First-principles data

compound; symmetry; functional; result
Pb6S2TeSe3; Amm2; PET-MAD-S 1.6 (machine-learned potential); highest zone-center phonon frequency of the computed cell 176.9 cm⁻¹
YInI4; C2/m; r2SCAN+rVV10; highest zone-center phonon frequency of the computed cell 176.1 cm⁻¹
AuCuBeSiSe4; I-4; DFT-HSE06; highest zone-center phonon frequency of the computed cell 508.5 cm⁻¹
PbSnO3; R3; DFT-r2SCAN; highest zone-center phonon frequency of the computed cell 618.1 cm⁻¹
GaInSbAs; P4/nmm; PET-OMAD-S (machine-learned potential); highest zone-center phonon frequency of the computed cell 158.3 cm⁻¹
CdMgTi4; Cmmm; DFT-HSE06; "highest zone-center phonon frequency of the computed cell 328.0 cm⁻¹; energy relative to the composition-weighted average of Ti2Mg and Ti2Cd in their I4/mmm forms -26.98 meV per atom"
Bi2Zn3CaN6; P1; DFT-r2SCAN; highest zone-center phonon frequency of the computed cell 641.7 cm⁻¹
PbK2Se2O8; R-3m; MACE-MPA-0 (machine-learned potential); highest zone-center phonon frequency of the computed cell 824.9 cm⁻¹
tetragonal Zr2Fe; -; PET-OMat-S (machine-learned potential); highest zone-center phonon frequency of the computed cell 227.0 cm⁻¹
GaTe (gallium telluride); Cm; PET-OMAD-S+D3(BJ) (machine-learned potential); highest zone-center phonon frequency of the computed cell 287.9 cm⁻¹
rocksalt sodium bromide; -; DFT-r2SCAN; highest zone-center phonon frequency of the computed cell 154.2 cm⁻¹
TiZrS6; Pm; rVV10; "highest zone-center phonon frequency of the computed cell 533.7 cm⁻¹; energy relative to the composition-weighted average of ZrS3 and TiS3 in their P21/m forms 14.62 meV per atom"
Al3Ag2LiTe6; P31m; DFT-HSE06; "highest zone-center phonon frequency of the computed cell 327.2 cm⁻¹; energy relative to the composition-weighted average of AgAlTe2 and LiAlTe2 in their P3m1 forms -1.386 meV per atom"
Sr4Br7Cl; Pm; DFT-HSE06; "highest zone-center phonon frequency of the computed cell 174.5 cm⁻¹; energy relative to the composition-weighted average of SrBr2 and SrCl2 in their Pnma forms 2.318 meV per atom"
Ga2SeS2; Imm2; DFT-PBEsol; highest zone-center phonon frequency of the computed cell 337.3 cm⁻¹
GaScO2Se; P4mm; DFT-r2SCAN; highest zone-center phonon frequency of the computed cell 687.7 cm⁻¹
CdBeSe2; Pmn21; r2SCAN+D3(BJ)-ATM; highest zone-center phonon frequency of the computed cell 520.4 cm⁻¹
NiTa5; P2/m; MACE-MPA-0 (machine-learned potential); highest zone-center phonon frequency of the computed cell 144.5 cm⁻¹
PbGeSi; P-1; MACE-MPA-0 (machine-learned potential); highest zone-center phonon frequency of the computed cell 343.1 cm⁻¹
CaN6; Fddd; SevenNet-l3i5 (machine-learned potential); highest zone-center phonon frequency of the computed cell 2229 cm⁻¹
In2Ti5Hf; Cmmm; DFT-r2SCAN; "highest zone-center phonon frequency of the computed cell 258.1 cm⁻¹; energy relative to the composition-weighted average of Ti3In and Hf3In in their I4/mmm forms 26.83 meV per atom"
Mo5Ta; P2/m; MACE-MPA-0 (machine-learned potential); highest zone-center phonon frequency of the computed cell 247.5 cm⁻¹
TiSe (titanium monoselenide); P-6m2; DFT-PBEsol; highest zone-center phonon frequency of the computed cell 315.5 cm⁻¹
Ni3Ga; Pm-3m; PET-OMat-S (machine-learned potential); highest zone-center phonon frequency of the computed cell 276.2 cm⁻¹